Simulation summary

1. the gas-phase reaction ReCp(CO)2(py) → ReCp(CO)(py) + CO, py: pyridine: PBE0-D3(BJ) R(Re-C_LG) in the reactant, LG = leaving group 1.885 Å, total bond order to the leaving ligand (Wiberg-Mayer analysis) 1.28, relaxed stretching force constant of the bond being broken 410 N/m, sum of Bader atomic charges over the leaving ligand in the reactant -0.42 e, vertical electronic dissociation energy (unrelaxed fragments) 352 kJ mol⁻¹
2. the gas-phase reaction ReO3Et → ReO3 + Et: PBE0-D3(BJ) R(Re-C_LG) in the reactant, LG = leaving group 2.073 Å, total bond order to the leaving ligand (Wiberg-Mayer analysis) 0.83, relaxed stretching force constant of the bond being broken 255 N/m, sum of Bader atomic charges over the leaving ligand in the reactant -0.16 e, vertical electronic dissociation energy (unrelaxed fragments) 365 kJ mol⁻¹